With r2SCAN+rVV10, we obtain for the reaction [C2H5O]* + MoCl5 → Cl* + [C2H5O]MoCl4 at a full inhibitor layer of ethanol (bound by EtOH + OH* → C2H5O* + H2O; 4.1 per nm²), less one molecule per cell, on amorphous TiO<sub>2</sub> surface with an OH density of 4.1 nm⁻² (lateral cell area: 1.46 nm²) (remark: not checked against measurements; one patch of a glass that a learned potential made) a reaction energy (from the separated reactants to the separated products) of -0.49 eV. With optB88-vdW//r2SCAN+rVV10, we obtain for the reaction Hf(NMe2)4 → C8H23HfN4* + H* (by C-H scission; Hf(NMe2)4 = tetrakis(dimethylamido)hafnium) at a full inhibitor layer of methoxytrimethylsilane (bound by SiMe3(OMe) → SiC4H11O* + ½ H2; 2.7 per nm²) on bare tungsten(110) (lateral cell area: 1.48 nm²) (remark: not checked against measurements; an unconfirmed saddle) a transition-state energy (relative to the separated reactants) of 0.64 eV, an activation barrier (from the adsorbed state) of 1.44 eV and a shift of the transition-state energy by the inhibitor (inhibited less uninhibited surface, each at its best site) of 3.57 eV. With HISS, we obtain for F on O's site in amorphous In-Ga oxide (In:Ga = 2:1) (at an O site originally bonded to Ga at 1.90 Å, In at 2.14 Å, In at 2.20 Å, In at 2.43 Å) (remark: a learned potential made the glass; not checked against measurements; one site in one model; includes a lasting rearrangement of the glass) a transition level below conduction band (+1/-1) of -1.57 eV. With r²SCAN, we obtain for an O atom (bonded to 3 In and 1 Zn at 2.02 to 2.45 Å) in indium zinc oxide (amorphous, 1 In per 3 Zn) (melt-quench model no. 1, without defects) (remark: such values missed their lab check; a learned potential made the glass) a quadrupole coupling C_Q of ¹⁷O of 4.14 MHz and a field-gradient asymmetry η of 0.40. With r2SCAN-D4//PBE0-D3(BJ), we obtain for gaseous Co(dmap)3 (dmap: 1-dimethylamino-2-propoxo) (remark: a ground state's spin is unsure) an energy of the quintet relative to the triplet of 4.6 kJ/mol and an energy of the broken-symmetry singlet relative to the triplet of 10.2 kJ/mol. Calculations on D022 HfAl<sub>3</sub> (Al3Ti-type structure) with RPBE + Boltzmann transport (remark: the same calculation in r2SCAN missed its lab check) yield a phonon-limited resistivity at 373 K (along a) of 13.5 μΩ cm, a phonon-limited resistivity at 373 K (along c) of 14.6 μΩ cm and a phonon-limited resistivity at 373 K (averaged over directions) of 13.8 μΩ cm. Calculations on a surface Cu atom (bonded to H and 9 Cu, and to Si of the adsorbate; 0.1 Å above the adsorbate-free surface's top heavy atom; one of 2 alike) beside intact adsorbed SiH3(NiPr2) on clean (111) surface of copper (θ = 1.14 nm⁻²) with r2SCAN+rVV10 (remark: at best metastable, as a reacted form is lower) yield a bond length Cu-H of 1.62 Å, a shortest bond length Cu-Cu of 2.51 Å, a longest bond length Cu-Cu of 2.58 Å and a bond length Cu-Si (to the adsorbate) of 2.37 Å. Calculations on the a fault with a vector of about [0.6 -0.7 0.5], which began as the Ir-rich antiphase boundary on (2 1 0) with displacement vector 1/2[1 -1 1] in CsCl-type IrAl with RPBE (remark: not checked against measurements; it slid to another displacement vector as it relaxed) yield an antiphase boundary energy (at the chemical potential of elemental Al) of 2.300 J/m². With HSE06 on r2SCAN geometries, we obtain for an O atom (bonded to 4 In; 3.90 Å from the defect) at an O vacancy holding two H (charge 0; as two H on metals; the missing O was bonded to 4 In; nearest metals In at 1.8 Å, In at 2.4 Å, In at 2.5 Å, In at 3.1 Å and In at 3.7 Å) in amorphous In2O3 (remark: such values missed their lab check; a learned potential made the glass) a quadrupole coupling C_Q of ¹⁷O of -2.71 MHz. With r2SCAN+rVV10, we obtain for an unsupported 6-cation-layer (100) slab cleaved from ferroelectric o-Hf<sub>0.5</sub>Zr<sub>0.5</sub>O<sub>2</sub> (Pca21) (spontaneous polarization along c, Hf/Zr/Hf/Zr plane sequence, top and bottom surfaces each with 2 NH<sub>3</sub> added per 26 Å²) (remark: the same calculation in HSE06 missed its lab check; sensitive to the arrangement of H; the k-mesh can miss a band edge) an ionisation energy (from the bulk band edge, polarization's positive face) of 4.14 eV and an ionisation energy (from the bulk band edge, polarization's negative face) of 4.86 eV. Calculations on a Zn atom (bonded to 4 O; 3.97 Å from the defect) at interstitial H (charge -1; as H on metal; nearest metals In at 1.9 Å, In at 2.0 Å, In at 2.7 Å, Zn at 2.9 Å and In at 3.2 Å) in a-InGaZnO (In:Ga:Zn = 3:1:1) with r²SCAN (remark: not checked against measurements; a learned potential made the glass; usually not the lowest form at this charge; includes a lasting rearrangement of the glass; without the cell's charged background, about 0.2 eV higher per unit of positive charge; with the core hole its sign may differ) yield an initial-state Zn 1s binding-energy shift (relative to its element's mean in the defect-free film) of -0.33 eV and an initial-state Zn 1s binding-energy shift (relative to the same atom without the defect) of -0.36 eV. Calculations on antiparallel-stacked bilayer SnSe<sub>2</sub> (AbC CbA) (+2% in-plane biaxial strain, sites labeled bottom to top, uppercase for anions and lowercase for cations) with r2SCAN+rVV10 (remark: not checked against measurements) yield an energy relative to AbC AcB stacking of 97.96 meV per unit cell and an interlayer spacing between the facing atomic planes of 3.925 Å. Calculations on the gas-phase dissociative electron attachment e⁻ + MoCp(NH2)2 → Mo(NH2)2 + Cp⁻ with PBE0-D3(BJ)//ωB97X-D3(BJ) (remark: not checked against measurements; a ground state's spin is unsure) yield a thermochemical threshold energy at 0 K of 1.60 eV. With RPBE on rescaled r2SCAN geometries, we obtain for a free-standing 1.28 nm thick (0001) film of WC (P-6m2) (thickness 9 atomic layers, two W-terminated surfaces, T = 300 K, I ∥ [11-20]) (remark: not checked against measurements) a ballistic conductance per width of 6.66 G₀/nm, a ballistic conductance per cross-sectional area of 0.401 ×10¹⁵ S/m², a ratio to the bulk's ballistic conductance per area of 1.46 and a ratio to the bulk's conductivity (at the same constant relaxation time) of 1.48. Calculations on an O atom (bonded to 4 Zn; 2.70 Å from the defect) at interstitial H (charge +1; as a hydroxyl; nearest metals Zn at 2.4 Å, Zn at 2.5 Å, Zn at 2.6 Å, Zn at 2.6 Å and Zn at 2.7 Å) in indium zinc oxide (amorphous, 1 In per 5 Zn) with HSE06 on r2SCAN geometries (remark: such values missed their lab check; a learned potential made the glass; includes a lasting rearrangement of the glass) yield a quadrupole coupling C_Q of ¹⁷O of -1.32 MHz. With r2SCAN+rVV10, we obtain for the etch step (*N)SiF3 + H2O(g) → *NH + SiF3(OH)(g) (H2O breaking the last Si-N back bond; once the site has reacted with 2 HF; the site also has a dative bond) on β-Si<sub>3</sub>N<sub>4</sub>(0001) with 6.0 × 10^14 cm⁻² NH<sub>2</sub> and 6.0 × 10^14 cm⁻² NH (lateral cell area of 1.50 nm²) (remark: not checked against measurements; the reference surface relaxed to a lower form) an adsorption energy before reaction (negative if bound) of -0.59 eV, a reaction energy (from the separated reactants to the separated products) of -0.21 eV, a reaction energy (from the separated reactants to the adsorbed products, before desorption) of -1.06 eV and a desorption energy of the gaseous product of 0.84 eV. With HISS, we obtain for V_Ga close to the interface of amorphous Al<sub>2</sub>O<sub>3</sub> deposited on amorphous InGa<sub>3</sub>Zn<sub>2</sub>O<sub>8</sub> (2.2 angstroms inside the InGa<sub>3</sub>Zn<sub>2</sub>O<sub>8</sub> (amorphous) from interface 1) (remark: one site in one model; the defect moves or rebonds away from this site; includes a wider rearrangement of the stack; the same calculation in HSE06 missed its lab check) a transition level above valence band of amorphous InGa3Zn2O8 (-1/-3) of 2.32 eV. Calculations on the gas-phase dissociation SiHBr3 → SiHBr2 + Br with r2SCAN-D4//ωB97X-D3(BJ) (remark: not checked against measurements) yield a bond dissociation energy at 0 K of 3.79 eV. With r²SCAN, we obtain for Sn on In's site next to a vacancy of O in InGaZnO4 (P2/m) (with its cations ordered, on the In site with 6 O neighbours at a mean 2.19 Å and the O site with 3 In + 1 Zn neighbours at a mean 2.12 Å, net spin 1 μB at charge +2 and 0 μB at charge +1) (remark: one charge is never the lowest (negative U); the pair isn't bound at some charges; from an extrapolated curve; such barriers missed their lab check, and real ones can be far lower) a classical capture barrier from the configuration-coordinate curves (hole capture at charge +1) of 0.00 eV. With rev-vdW-DF2//r2SCAN+rVV10, we obtain for the reaction H* + H* → H2(g) (recombinative desorption) at neighbouring atoms of two dimers in one row (Si-H and Si-H) on H-terminated Si(001)-(2×1) under −1.5% in-plane strain (2.29 nm² slab cell) (remark: r2SCAN+rVV10 missed its lab check on barriers) an activation barrier of 2.09 eV, a reverse barrier (from the adsorbed products) of -0.09 eV and an overall barrier (largest rise from any state to a later one, desorption included) of 2.26 eV. Calculations on a sulfur atom occupying an oxygen lattice site in monoclinic HfO<sub>2</sub> (P2<sub>1</sub>/c) (O site with 3 Hf ligands, mean bond length 2.08 Å, net spin moment 0 μB when the charge is +6 and 1 μB when it is +5, metastable geometry at charge +6) with HSE06 (remark: it has rearranged away from the named sites; the same atoms are lower as another defect; one charge is never the lowest (negative U); an unsure charge correction; such energies were too low in their lab check) yield a vertical emission energy if radiative (electron capture at charge +6) of 1.99 eV. With optB88-vdW//rev-vdW-DF2, we obtain for the reaction CH3N(CH)CH2* + O* → CH3N(C)CH2* + OH* on Mo(110) (remark: the same calculation in rev-vdW-DF2 missed its lab check) an activation barrier from the separately adsorbed reactants of 1.24 eV. With r²SCAN, we obtain for a silicon–carbon divacancy in 4H-SiC (cubic-like C and Si lattice sites, q = -1: m<sub>tot</sub> = 1 μ_B, q = -2: m<sub>tot</sub> = 0 μ_B, metastable geometry used for q = -2) (remark: such values missed their lab check) a relaxation energy (charge -1, from the geometry of charge -2) of 0.25 eV, a Huang Rhys factor (charge -1, from the geometry of charge -2) of 3.6, an effective phonon energy (charge -1, along the -1/-2 configuration coordinate) of 56 meV, a relaxation energy (charge -2, from the geometry of charge -1) of 0.30 eV, a Huang Rhys factor (charge -2, from the geometry of charge -1) of 4.2 and an effective phonon energy (charge -2, along the -1/-2 configuration coordinate) of 61 meV. With r2SCAN+rVV10, we obtain for the etch step (*Ge)3GeF + HCl(g) → (*Ge)2GeClF + *GeH (HCl breaking the Ge-Ge back bond) on Ge(111), with one H on each top Ge atom (1.25 nm² cell) (remark: its k-points omit Γ, so the gap may be too wide) a highest occupied level of the slab (before the step, relative to vacuum) of -4.99 eV and a lowest unoccupied level of the slab (before the step, relative to vacuum) of -3.50 eV. With r2SCAN-D4/SMD//B3LYP-D4 with no outer waters, we obtain for the reaction of [Cu(H<sub>2</sub>O)<sub>6</sub>]²⁺ with CH<sub>3</sub>S⁻ in water to give [Cu(CH<sub>3</sub>S)(H<sub>2</sub>O)<sub>4</sub>]⁺ and 2 H<sub>2</sub>O (ligand, in any protonation state: methanethiolate) (remark: the same calculation in ωB97M-V/SMD missed its lab check; the method's mean absolute error on like measurements is 8.8 log units) a log10 of the binding constant at 25 °C of 24.5. Calculations on an In atom (bonded to 5 O at 2.05 to 2.37 Å) in a-InGaZnO (In:Ga:Zn = 2:2:1) (melt-quench model no. 2, without defects) with r²SCAN (remark: such values missed their lab check, which had only other elements; a learned potential made the glass) yield a quadrupole coupling C_Q of ¹¹⁵In of 281 MHz and a field-gradient asymmetry η of 0.82. Calculations on single rhodium atom on free-standing graphene with a divacancy whose 4 rim atoms alternate N, O, N, ... (at the site of strongest binding) with r2SCAN+rVV10 yield a distance from the sheet's mid-plane of 0.01 Å, a Bader charge of Rh of 0.70 e, a Hirshfeld moment of Rh of 0.00 μB, a net spin moment of 0 μB, a shortest Rh-N distance of 1.93 Å and a shortest Rh-O distance of 1.97 Å. Calculations on [PO<sub>2</sub>(OH)<sub>2</sub>]⁻ in aqueous solution (tetrahedral geometry, singlet state) with ωB97M-V/SMD//B3LYP-D4 with no outer waters yield an intrinsic atomic orbital charge on P of 2.22 e, a mean intrinsic atomic orbital charge per hydroxide ligand of -0.46 e, a mean intrinsic atomic orbital charge per oxo ligand of -1.15 e and an intrinsic atomic orbital charge on the most positive H of 0.425 e. Calculations on the reaction CH3O3S* → CH3* + O3S* at a full inhibitor layer of methanesulfonic acid (bound by MeSO3H → CH3SO3* + ½ H2; 5.7 per nm²) on bare ruthenium(0001) (lateral cell area: 1.57 nm²) with r2SCAN+rVV10 (remark: this method missed its lab check on layers' densities and losses; a product that is written as adsorbed lies loose; the products may lie far above their lowest places) yield a reaction energy (to the adsorbed products) of 1.17 eV. With B3LYP-D4/C-PCM, we obtain for the second intermediate in the aqueous cleavage of the Si-H bond of SiF3-H by F⁻ (3 further explicit waters, etchant at 1 mol/L, associative path; at this point: adduct) a Si-H distance (bond to the leaving group) of 1.493 Å, a Si-O distance (new bond) of 2.007 Å and an angle between the new bond and the bond to the leaving group of 86 degrees. With rev-vdW-DF2, we obtain for Ru5 cluster adsorbed on monolayer MoSe<sub>2</sub> (most favorable adsorption geometry found, cluster unreacted with the surface) (remark: the same calculation in r2SCAN+rVV10 missed its lab check; rests on an intact structure that is metastable against reacting with the surface) an energy to split into adsorbed clusters of 3 and 2 atoms of 3.75 eV. Calculations on the gas-phase reaction e + HfCl<sub>4</sub>(AsH<sub>3</sub>) → HfCl<sub>3</sub>(AsH<sub>3</sub>) + Cl⁺ + 2e with ωB97M-V//ωB97X-D3(BJ) (remark: not checked against measurements) yield a thermochemical threshold energy at 0 K of 18.10 eV.